## rhombohedral Ag2ScNaCl6 (R3)
AM05 results
V/N: 23.5 Å³ per atom

## tetragonal Cu2RhAu (P4/mmm)
hybrid DFT (HSE06) results
remark: doubtful: it relaxed to a cell whose proportions differ from the given one's by over 8%
ΔH_f: 0.04 eV per atom

## NiAs-type niobium monosulfide (P63/mmc), uniaxial strain ∥ [1-100]: -2%
DFT-PBEsol results
remark: without LO-TO splitting
top zone-centre optical mode: 400 cm-1

## orthorhombic Pt2MnMg (Pmmm)
HSE12 results
V/N: 15.4 Å³ per atom